Computed values

cubic lithium hafnium rhodium germanide (LiHfRhGe) (F-43m, No. 216) by DFT (LDA) (remark: without LO-TO splitting) -> maximum zone-center phonon frequency (no LO-TO splitting) 420 cm^-1